Simulation summary

[DFT-PBE] AuInSn2 [P-3m1]: elastic Debye temperature = 130.7 K
[DFT-HSE06] Sc3GaN4 [P4/mmm]: calculated band gap = 1.23 eV